Calculated properties

| Formula | Space group | System | Method | Remark | Result |
|---|---|---|---|---|---|
| Si11C | P-4m2 | neutral vacancy on the silicon sublattice (V_Si) (site 5 of 6), 48-atom cell, Si-rich | SCAN | doubtful: it includes the strain energy of another functional's geometry | defect formation energy 3.56 eV |
| ordered In0.6Al0.4Sb | Cm | - | evGW0@PBEsol | - | computed max. energy gap near E_F 0.858 eV; computed E_LUMO − E_HOMO 0.858 eV |
| Ni2ScP2 | P-3m1 | - | optPBE-vdW | - | density of electronic states g(E) within roughly 0.4 eV on either side of the Fermi level 0.718 states/eV per atom |
| (110) ordered Sr1.5Ca0.5Zn surface | P4mm | 10.9 Å film | MACE-MPA-0 (machine-learned potential) | - | E_surf 0.41 J/m^2 |
| TiCr3CuTe8 | R3m | - | vdW-DF-C09 | doubtful: it includes the strain energy of another functional's geometry | E_f -0.19 eV per atom |
| PrNaO2 | I41/amd | - | r²SCAN-L | - | volume 15.2 Å3/atom |
| ZrSeHI | R3m | sheet, 1 layer | rev-vdW-DF2 | - | E_f -1.06 eV per atom |
| SnNiPd2 | P4/mmm | - | vdW-DF-C09 | - | computed E_gap 0.00 eV |
| LuInO3 | Cmcm | - | DFT (PBEsol) | - | E_f -2.58 eV per atom |
| Ni2Co2W3NbGe4 | Pm | - | r²SCAN+rVV10 | - | volume 13.4 Å3/atom |
| BaZnGa | P63/mmc | Ca substituting for Ba, 1 in 8 | HISS | - | density of electronic states g(E) within roughly 0.4 eV on either side of the Fermi level 0.681 states/eV per atom |
| Ga6Au5Ag3 | Amm2 | - | MACE-MPA-0 (machine-learned potential) | doubtful: it relaxed to a cell whose proportions differ from the given one's by over 8% | Γ-point frequency of the computational cell's topmost phonon branch 148.9 cm^-1 |
| Y6SbTe3S2 | C2/m | - | r2SCAN meta-GGA | - | volume 26.6 Å3/atom |
| Ir4La2GeAs3 | P-4m2 | gallium atom occupying a germanium lattice site (Ga_Ge), 1 in 4 | HSE06 hybrid DFT | - | ΔE_sub 0.09 eV |
| (001) GaYF6 surface | Fm-3m | 4.1 Å film | HISS | doubtful: it includes the strain energy of another functional's geometry | E_surf 0.80 J/m^2 |
| ordered Sn0.1875Si0.3125Ge0.5 | P3m1 | boron atom occupying a silicon lattice site (B_Si) (site 1 of 5), 1 in 15 | MACE-MPA-0 (machine-learned potential) | - | ΔE_sub 1.57 eV |